Simulation summary

When monoclinic IrAuS$_{4}$ (iridium gold sulfide) (P2/m) is calculated with PBEsol, the cell volume per atom is 18.2 Å³ per atom.

We ran v2-sregTM on monoclinic MoZrSe$_{2}$Te$_{2}$ (P2/m) and found that its net spin moment is 0.16 μ_B/atom.

When trigonal Cs$_{2}$TaBr$_{6}$ (cesium tantalum bromide) (P-3m1) is calculated with PBEsol, the electronic DOS in a window of about ±0.2 eV centered on the Fermi energy is 1.001 states/eV per atom.

When trigonal AlB$_{2}$P$_{2}$Sb (P3m1) is calculated with MS2 (remark: doubtful: it includes the strain energy of another functional's geometry), the formation energy per atom is -0.09 eV atom⁻¹.

We ran GFN1-xTB (tight binding) on monoclinic cobalt monosilicide (C2/m) and found that its cell volume per atom is 12.4 Å³ per atom.

We ran r2SCAN-L on cubic palladium monotelluride (F-43m) and found that its electronic DOS in a window of about ±0.2 eV centered on the Fermi energy is 0.872 states/eV per atom, its average Fermi velocity is 6.909 10⁵ m/s and its energy per atom referenced to the P63/mmc structure is 195.8 meV/atom.

When CrCu2ZnN (P4/mmm) (-4.5% biaxial strain in the (001) plane) is calculated with HSE06, the electronic DOS in a window of about ±0.2 eV centered on the Fermi energy is 0.166 states/eV per atom, the spin polarisation near the Fermi level is -22.32 % and the maximum site-projected spin moment is 2.801 Bohr magnetons.

When monoclinic Ru$_{4}$Rh$_{2}$NiAl$_{7}$ intermetallic (C2/m) (P = 6 GPa) is calculated with PBEsol, the electronic DOS in a window of about ±0.4 eV centered on the Fermi energy is 0.320 states/eV per atom.

When rhombohedral Sc$_{2}$BiSe (scandium bismuth selenide) (R3m) is calculated with LDA, the electronic DOS in a window of about ±0.2 eV centered on the Fermi energy is 0.671 states/eV per atom and the average Fermi velocity is 3.020 10⁵ m/s.

We ran PBEsol+D3(BJ)-ATM on orthorhombic CFN (Pmmn) (remark: doubtful: it relaxed to a cell whose proportions differ from the given one's by over 8%) and found that its formation energy per atom is -0.05 eV atom⁻¹.

We ran PBEsol+DMFT on CoNi4 (I4/mmm) and found that its maximum long-time d-shell magnetic moment in the paramagnetic phase is 1.088 Bohr magnetons, its largest instantaneous d-shell magnetic moment is 1.702 Bohr magnetons and its mass enhancement factor is 2.335.

We ran r2SCAN on orthorhombic NbRu$_{4}$Al$_{3}$ intermetallic (Cmmm) (-0.8% biaxial strain parallel to (100)) and found that its a is 6.065 Å, its cell length b is 11.96 Å, its lattice parameter c is 3.035 Å, its density ρ is 8.718 g/cm³, its average nearest-neighbor distance is 2.607 Å and its shortest Nb nearest-neighbour distance is 2.650 Å.